DFT results

Compound, Space group, Case, Theory, Remark, Result
Sb2O3, "C2/m, #12", -, OFR2, -, median optical transition energy 4.969 eV
LaYSbP, "R3m, #160", -, HISS, -, calculated E_gap 0.0 eV
Ti3Co4, I4/mmm, -, EAM (force field), -, c44 90.86 GPa; Poisson's ratio from the Hill-averaged bulk and shear moduli 0.361; longitudinal sound speed in the polycrystalline material 5.462 km/s; S-wave velocity of the polycrystalline material 2.547 km/s; Debye temperature Θ_D from the average sound velocity 356.8 K
InMgSb, "R3m, #160", "-3.6% biaxial strain in the (0001) plane, other dimensions held", r2SCAN meta-GGA, -, mean density of states in a window of roughly ±0.2 eV centred on E_F 0.293 states/eV per atom; E_strained − E_unstrained 22.27 meV atom⁻¹; mean in-plane stress σ_∥ (positive = tensile) -3.939 GPa
FeIn4, Im-3m, spins parallel, rVV10, -, mean density of states in a window of roughly ±0.4 eV centred on E_F 0.449 states/eV per atom; spin polarization near the Fermi level 23.35 %; largest atomic spin magnetic moment 2.006 Bohr magnetons
Zr5Cu3, "P4/mmm, #123", -, MACE-MPA-0 (machine-learned potential), -, incompressibility 105 GPa
Sc2GaAlN4, "Cm, #8", -, PET-OMAD-S+D3(BJ) (machine-learned potential), -, incompressibility 225 GPa
RbAgC2, "P4_2/mmc, #131", on the lattice of CsAgC2, DFT (PBEsol), -, c33 9.96 GPa; c44 2.21 GPa; Poisson's ratio from the Hill-averaged bulk and shear moduli 0.278
Mg3Y3PtAuAl, "P-6, #174", -, BEEF-vdW, doubtful, mean density of states in a window of roughly ±0.2 eV centred on E_F 0.772 states/eV per atom
SnCd3SeTe3, "R3m, #160", -, PET-OMAD-S (machine-learned potential), -, c11 38.54 GPa; c12 45.79 GPa; c13 30.71 GPa; c33 39.62 GPa; c44 -15.77 GPa
Fe2AgAl3, "P4/mmm, #123", -, DFT-LDA, -, mean density of states in a window of roughly ±0.2 eV centred on E_F 0.828 states/eV per atom; spin polarization near the Fermi level -36.76 %; largest atomic spin magnetic moment 0.305 Bohr magnetons
CoGa2O6, Pnnm, spins alternating (001) planes, r2SCAN meta-GGA, doubtful: the gap is so narrow that the bands may be crossed or inverted, "calculated direct gap E_g,dir 0.044 eV"